First-principles data

crystal & case & theory & remark & Si 2p binding-energy shift from the defect-free crystal in the initial-state approximation (average of 2 atoms 4.0 Å from the defect center) [eV] & Si 2p binding-energy shift from the defect-free crystal in the initial-state approximation (average of 2 atoms 4.1 Å from the defect center) [eV] & initial-state Si 2p BE shift vs. pristine bulk (one atom, 4.5 Å from defect center) [eV] & initial-state Si 2p BE shift vs. pristine bulk (one atom, 5.5 Å from defect center) [eV] \\
\hline
4H-carborundum & arsenic-for-silicon substitution complexed with a phosphorus-for-silicon substitution, 4H polytype, charge 0, on the Si site with 4 C at 1.88 to 1.89 Å and the Si site with 4 C at 1.89 to 1.90 Å & r²SCAN & such values missed their lab check & 0.04 & 0.04 & 0.03 & -0.24 \\